1. Nb(110) whose terrace holds 0.8 F atoms per nm², etch step *NbO + *F → NbOF(g) (the Nb is an adatom, and takes F from the terrace), cell area 1.23 nm²: transition-state theory on RPBE//r²SCAN+rVV10 (remark: not checked against measurements; a higher saddle may lie on the way; its electronic state is in doubt; the products lie above the transition state) log10 of the rate constant for crossing the barrier (in s⁻¹) at 25 °C 7.7, log10 of the rate constant for crossing the barrier (in s⁻¹) at 250 °C 9.9, log10 of the rate constant for crossing the barrier (in s⁻¹) at 600 °C 11.1
2. Ni(111) with 1.2 Br per nm² on its terrace, etch step *Ni + *Br → NiBr(g) (the Ni is an adatom, and takes Br from the terrace), 0.83 nm² cell: transition-state theory on r²SCAN+rVV10 (remark: not checked against measurements; the products lie above the transition state) log10 of the rate constant for crossing the barrier (in s⁻¹) at 25 °C 9.6, log10 of the rate constant for crossing the barrier (in s⁻¹) at 250 °C 11.0, log10 of the rate constant for crossing the barrier (in s⁻¹) at 600 °C 11.8
3. amorphous SiO2 with 4.1 OH per nm², reaction O-H* + O-Mn(iPr-amd)* → (O)2Mn* + HiPr-amd (later ligand exchange; following O-H* + Mn(iPr-amd)2 → O-Mn(iPr-amd)* + HiPr-amd; the grafted Mn is bonded to one O and one OH of the surface; iPr-amd = N,N'-diisopropylacetamidinato), 1.45 nm² cell: transition-state theory on r²SCAN+rVV10 (remark: this method missed its lab check on barriers; a second program differs on some of this step's energies; one patch of a glass that a learned potential made; the products lie above the transition state) log10 of the rate constant in s⁻¹ at 100 °C 11.8, log10 of the rate constant in s⁻¹ at 200 °C 11.9, log10 of the rate constant in s⁻¹ at 300 °C 12.1, log10 of the rate constant in s⁻¹ at 400 °C 12.1
4. OH/NH-terminated β-Si₃N₄(0001) (6.0 OH/nm², 6.0 NH/nm²), etch step (*N)SiF3 + HF(g) + H2O(g) → *NH + H2O(g) + SiF4(g) (HF breaking the last Si-N back bond, with H2O as the proton's relay; once the site has reacted with 2 HF), in-plane cell area of 1.50 nm²: transition-state theory on r²SCAN+rVV10 (remark: this method missed its lab check on barriers; the adsorbed state has already changed a bond; the reference surface relaxed to a lower form; the surface is metastable, as it has a lower form) log₁₀ of the surface reaction rate constant k (s⁻¹) from the adsorbed state at 25 °C -8.3, log₁₀ of the surface reaction rate constant k (s⁻¹) from the adsorbed state at 250 °C 0.2, log₁₀ of the surface reaction rate constant k (s⁻¹) from the adsorbed state at 600 °C 4.8